Task: estimate the GGA-PBEsol result for a neutral O vacancy (site 2 of 2) in ScVO3 (Pnma) (40-atom cell, from the pure elements).
Answer: formation energy E$_{f}$ 5.53 eV

Task: estimate the SG4 result for a neutral vacancy on the antimony sublattice (V$_\text{Sb}$) (5-fold site) in RhIrLaSb$_{2}$ (P4/nmm) (30-site supercell, all Δμ = 0 relative to the elemental phases) (remark: doubtful: it includes the strain energy of another functional's geometry).
Answer: formation energy E$_{f}$ 4.62 eV

Q: What does HSE give for a neutral Sc vacancy in ScCr2AlO6 (R3) (40-atom cell, from the pure elements) (remark: doubtful: it includes the strain energy of another functional's geometry)?
A: The formation energy E$_{f}$ is 11.57 eV.

Q: What does LAK give for a neutral interstitial hydrogen atom (H$_\text{i}$) in AlIrV$_{6}$ (Pm-3) (32-site supercell, all Δμ = 0 relative to the elemental phases) (remark: doubtful: it includes the strain energy of another functional's geometry)?
A: The formation energy E$_{f}$ is 0.13 eV.

Task: estimate the HSE result for a neutral magnesium-on-gallium antisite defect (Mg$_\text{Ga}$) (site 2 of 2) in Ga$_{2}$Mg$_{3}$Si$_{3}$N$_{8}$ (P-4) (32-site supercell, all Δμ = 0 relative to the elemental phases) (remark: doubtful: it includes the strain energy of another functional's geometry).
Answer: formation energy E$_{f}$ 1.03 eV

Q: What does GGA-PBEsol give for a neutral copper-on-aluminum antisite defect (Cu$_\text{Al}$) in Al$_{4}$CuNi$_{2}$Pt (Pmmm) (32-site supercell, all Δμ = 0 relative to the elemental phases)?
A: The formation energy E$_{f}$ is 0.86 eV.

Q: What does SCAN give for a neutral vacancy on the selenium sublattice (V$_\text{Se}$) (5-fold site) in ZrSc$_{6}$Se$_{8}$ (I4/mmm) (30-site supercell, all Δμ = 0 relative to the elemental phases) (remark: doubtful: it includes the strain energy of another functional's geometry)?
A: The formation energy E$_{f}$ is 3.80 eV.

Q: What does r²SCAN give for a neutral vacancy on the tellurium sublattice (V$_\text{Te}$) in a sheet of InSiTe$_{3}$ (30-site supercell, all Δμ = 0 relative to the elemental phases)?
A: The formation energy E$_{f}$ is 1.57 eV.

Task: estimate the GGA-PBEsol result for a neutral Zn vacancy in Mn2ZnC (P63/mmc) (32-atom cell, from the pure elements).
Answer: formation energy E$_{f}$ 2.31 eV

Task: estimate the HSE result for a neutral Zn-on-Mg antisite (next to 1 S and 3 Te) in Mg2Zn5STe6 (R3m) (42-atom cell, from the pure elements).
Answer: formation energy E$_{f}$ 0.83 eV

Task: estimate the HSE result for a neutral vacancy on the hydrogen sublattice (V$_\text{H}$) (site 2 of 2) in CsH$_{4}$MnO$_{2}$F$_{4}$ (C2/c) (24-site supercell, all Δμ = 0 relative to the elemental phases) (remark: doubtful: it includes the strain energy of another functional's geometry).
Answer: formation energy E$_{f}$ 2.41 eV

Q: What does r²SCAN give for a neutral vacancy on the iridium sublattice (V$_\text{Ir}$) (next to 1 Fe, 7 Ir and 4 Ru) in Ir$_{4}$FeRu (Pmmm) (36-site supercell, all Δμ = 0 relative to the elemental phases)?
A: The formation energy E$_{f}$ is 2.19 eV.